| formula | symmetry | method | result |
|---|---|---|---|
| Y2NiAu3Al4 | P-4m2 | r²SCAN | color coordinate L* 75; CIELAB a* (+ red, − green) 5; b* value 2; C* 6 |
| RaTeSe2 | Pm | r2SCAN+rVV10 | radium 6d density of states at the Fermi energy per eV per radium atom 0.009; tellurium 5s density of states at the Fermi energy per eV per tellurium atom 0.006; tellurium 5p density of states at the Fermi energy per eV per tellurium atom 0.11; selenium 4p density of states at the Fermi energy per eV per selenium atom 0.038 |
| ScPd2Sb | Pmmn | r²SCAN | 5p orbital population per Sb atom (occupied states) 3.7; centroid of the occupied Sb 5p PDOS (EF = 0) -4.12 eV |
| orthorhombic LaPd5Sn2 | Immm | r²SCAN | real part of the dielectric function at 633 nm -5.4; imaginary permittivity ε″ at 633 nm 19 |
| Cs2Rb2V2O7 | C2/m | r²SCAN | ⟨V_Bader⟩(Cs) 34.0 Å^3; ⟨V_Bader⟩(Rb) 26.0 Å^3; ⟨V_Bader⟩(V) 7.7 Å^3; ⟨V_Bader⟩(O) 18.5 Å^3 |
| tetragonal LaPtAlGe2 | I4mm | r²SCAN | lanthanum 5d density of states at the Fermi energy per eV per lanthanum atom 0.33; lanthanum 4f density of states at the Fermi energy per eV per lanthanum atom 0.13; platinum 5d density of states at the Fermi energy per eV per platinum atom 0.26; aluminum 3p density of states at the Fermi energy per eV per aluminum atom 0.27; germanium 4s density of states at the Fermi energy per eV per germanium atom 0.076; germanium 4p density of states at the Fermi energy per eV per germanium atom 0.31 |
| orthorhombic NaMg2TiF8 | Cmmm | r2SCAN+U | V/N 12 Å3/atom |
| tetragonal AuZnAl4 | P4/mmm | r²SCAN | 5d orbital population per Au atom (occupied states) 9.5; centroid of the occupied Au 5d PDOS (EF = 0) -6.56 eV; 3d orbital population per Zn atom (occupied states) 9.9; centroid of the occupied Zn 3d PDOS (EF = 0) -8.24 eV; 3p orbital population per Al atom (occupied states) 2.3; centroid of the occupied Al 3p PDOS (EF = 0) -3.87 eV |
| hexagonal Sc3Cu4Si2 | P-62m | r²SCAN | enthalpy of formation -0.5 eV per atom |
| K2CeI4Cl2 | C2/m | r2SCAN+rVV10 | V/N 38 Å3/atom |
| hexagonal Y2Rh3Sb | P63/mmc | r²SCAN | density of states at the Fermi level 0.45 per eV per atom |
| MnWF6 | R-3 | r2SCAN+U | ⟨V_Bader⟩(Mn) 10.0 Å^3; ⟨V_Bader⟩(W) 11.3 Å^3; ⟨V_Bader⟩(F) 15.5 Å^3 |
| orthorhombic CePd2Sn4 | Cmcm | r²SCAN | magnetic moment 0.2 μB/atom |
| monoclinic MgTiI4 | P2/m | r2SCAN+U+rVV10 | in-plane electron mass 4.6 m0; density of states effective mass for electrons 3.5 m0; CB effective density of states at 300 K 1.7e+20 cm^-3; gap to the next-higher conduction band in the same spin channel 0.43 eV; hole effective mass mh* 3.1 m0; in-plane mh* 2.1 m0 |
| Pr3Sn5 | Cmcm | r²SCAN | V/N 28 Å3/atom |
| tetragonal EuNi2GeSi | I4mm | r²SCAN | magnetic moment 0.0 μB/atom |
| rhombohedral Rb2KGa3F12 | R-3m | r²SCAN | average electron effective mass 0.57 m0 |
| tetragonal Rb2AgPuCl6 | I4/m | r2SCAN+U | V/N 30 Å3/atom |
| orthorhombic CsK2BSe3 | Pmmn | r2SCAN+rVV10 | abs(CQ) for K 2.75 MHz; highest-frequency K NQR line 1.39 MHz; EFG Vzz (B) 2.23 ×10²¹ V/m²; electric field gradient asymmetry η at the boron nucleus 0.07; abs(CQ) for B 2.19 MHz; highest-frequency B NQR line 1.10 MHz |
| Hf2Ni12P7 | P-6 | r²SCAN | resistivity–mean free path product along the worst axis 60.9 ×10⁻¹⁶ Ω m² |
| rhombohedral TaFe | R-3m | r²SCAN | nearest-neighbour spacing d(Fe–Fe) 2.42 angstrom; nearest-neighbour Ta–Fe distance 2.58 angstrom; nearest-neighbour spacing d(Ta–Ta) 2.59 angstrom |
| monoclinic LiSbSiO5 | C2/c | r²SCAN | V/N 12 Å3/atom |
| monoclinic Sr6As2PI3 | C2/m | r2SCAN+rVV10 | density of states effective mass for electrons 1.0 m0; CB effective density of states at 300 K 2.7e+19 cm^-3; ΔE to next CB 0.43 eV; hole effective mass mh* 3.4 m0; valence band DOS mass 5.1 m0; effective density of states for holes at T = 300 K 2.9e+20 cm^-3 |
| tetragonal LaGdCu2O2Se2 | P4mm | r²SCAN | 4f orbital population per Gd atom (occupied states) 7.1; centroid of the occupied Gd 4f PDOS (E_VBM = 0) -4.82 eV; 3d orbital population per Cu atom (occupied states) 9.8; centroid of the occupied Cu 3d PDOS (E_VBM = 0) -2.11 eV; 2p orbital population per O atom (occupied states) 4.7; centroid of the occupied O 2p PDOS (E_VBM = 0) -3.86 eV |
| triclinic C34H26Co2N8O10 | P-1 | r2SCAN+rVV10 | electron effective mass at 16° from [1−11] 36 m0 |
| monoclinic (HCl)(HI) | Cm | r2SCAN+rVV10 | calculated Eg 4.2 eV |
| C9H6AuClN3PS3 | P-1 | r2SCAN+rVV10 | nearest-neighbour C–H distance 1.08 angstrom; nearest-neighbour C–N distance 1.31 angstrom; nearest-neighbour C–S distance 1.70 angstrom; nearest-neighbour C–P distance 1.80 angstrom; nearest-neighbour Au–P distance 2.21 angstrom; nearest-neighbour Au–Cl distance 2.32 angstrom |
| Na2Ni2NpSe4 | P-1 | r²SCAN | hole effective mass mh* at 2° to the [1−10] axis 1.4 m0; hole effective mass mh* at 34° to the [10−1] axis 3.3 m0; effective mass of holes at 20° to the ab-plane normal 8.0 m0 |
| tetragonal SrMgNi8Sn4 | I422 | r²SCAN | average partial charge on strontium by Bader partitioning 1.34 e; average partial charge on magnesium by Bader partitioning 1.56 e; average partial charge on nickel by Bader partitioning -0.45 e; average partial charge on tin by Bader partitioning 0.17 e |
| cubic PdPtCuSb | F-43m | r²SCAN | average partial charge on palladium by Bader partitioning -0.27 e; average partial charge on platinum by Bader partitioning -0.75 e; average partial charge on copper by Bader partitioning 0.31 e; average partial charge on antimony by Bader partitioning 0.71 e |
| orthorhombic Ti3Ga2Al3 | Pmmm | r²SCAN | average partial charge on titanium by Bader partitioning 0.90 e; average partial charge on gallium by Bader partitioning -1.31 e; average partial charge on aluminum by Bader partitioning -0.02 e |
| La2ZnPtO6 | R-3 | r²SCAN | incompressibility 170 GPa |